Calculated properties

Formula, Symmetry, Case, Functional, Remark, Result
Na2PdO3, C2/m, -, DFT-r2SCAN, without LO-TO splitting, highest-frequency Γ mode without LO–TO splitting 554 1/cm
Ni2SnSb, P-6m2, -, DFT-r2SCAN, -, ρ(300 K) 8 μΩ-cm
Sc6Co3In2Ga, Cmmm, -, PET-OMat-S (machine-learned potential), -, ΔEf -0.4 eV/atom
AlBP2, P3m1, "+2% uniaxial strain along [11-20], other dimensions held", PBEsol+D3(BJ), -, strain energy 3.642 meV atom⁻¹; stress along the uniaxial loading direction (positive for tension) 3.891 GPa
LaPdZnSi2, I-4m2, -, OFR2, -, cell volume per atom 18 Å3/atom
Sc3GaAl2N6, P-3m1, -, DFT-HSE06, -, computed lowest direct band-gap energy E_dir 3.220 eV
Ag3BiTe4, C2/m, -, TASK, -, density of electronic states g(E) within roughly 0.2 eV on either side of the Fermi level 0.342 states/eV per atom
In4Al2PSb5, P3m1, -, PET-OMat-S (machine-learned potential), -, lowest ω_opt(Γ) (< 0 if imaginary) 22.34 1/cm
CsAuO2, C2/m, -, DFT-PBEsol, doubtful, direction-averaged optical dielectric constant 4.601; zero-frequency electronic refractive index (directional average) 2.145
HfGe2TiO8, Cmm2, -, DFT-HSE06, -, computed lowest direct band-gap energy E_dir 3.581 eV
Sc3InO, Pmmm, -, DFT-PBEsol, -, lowest ω_opt(Γ) (< 0 if imaginary) 101.4 1/cm; total EPC strength λ 0.258; 300 K electron mean free path 6.667 nm
Lu3ScS3O4, Amm2, -, DFT-r2SCAN, -, ΔEf -3.1 eV/atom